compound	space group	functional	energy of formation [eV per atom]
orthorhombic Ba4InSbO8	Cmmm, No. 65	r²SCAN	-2.6